wurtzite AlN in P63mc, +2% uniaxial strain along [11-20] by GGA-PBE -> CBM effective mass 0.30 m0